First-principles data

CoNiSi4 (R-3m) was studied in revPBE (remark: doubtful), where its density of states within about 0.2 eV of the Fermi level equals 0.194 states/eV per atom.

Within PBE, a (010) slab of CuAl3 (R-3m) (t_film = 7.0 Å) (remark: doubtful: it includes the strain energy of another functional's geometry) is found to have a surface energy of 1.0 J/m2.

Within PBEsol, ordered HgSe0.5Te0.5 (R3m) is found to have a lattice constant a of 4.477 Å and a lattice constant c of 21.97 Å.

A (010) slab of beta-NaFeO2-type LiInSe2 (t_film = 8.6 Å) was studied in PBEsol+D3 (remark: doubtful: it includes the strain energy of another functional's geometry), where its surface energy equals 0.5 J/m2.

Within PBE, a (001) slab of rutile-type SiO2 (t_film = 5.4 Å) is found to have an electron affinity of 3.6 eV. As measured, SiO2 (phase not stated) has an electron affinity of 0.9 eV.

Within PBE, a neutral S monovacancy (VS) in a sheet of MoS2 (36-atom simulation cell) is found to have a height between the outermost atoms of 3.203 Å, a mean outward shift of the defect site's first shell of neighbours of -0.005 Å and a largest shift of a host atom of 0.080 Å.

Within r2SCAN+rVV10, the (100) surface of LaMnAs (P4/nmm) (10.0 Å film) is found to have a magnetic moment of 0.8 μB/atom.

A sheet of AlSe (C2/m) (1L) was studied in HSE06@PBE, where its electron affinity equals 3.2 eV.

Within rev-vdW-DF2, SnGeBi4Te8 (Cm) is found to have a formation energy of -0.2 eV/atom.

KLiTa2O6 (R3) was studied in PBEsol, where its volume equals 12 Å³/atom.

Within PBE, GaAl3PSb2As (Pm) is found to have a bulk modulus of 58 GPa.

A neutral As monovacancy (VAs) (site 3 of 4) in Al6PAs4Sb (P3m1) (48-atom simulation cell) was studied in PBE (remark: doubtful: the moment doesn't fit the electron count, so bands are partly filled on this k-mesh), where its calculated gap between filled and empty levels equals 0.000 eV.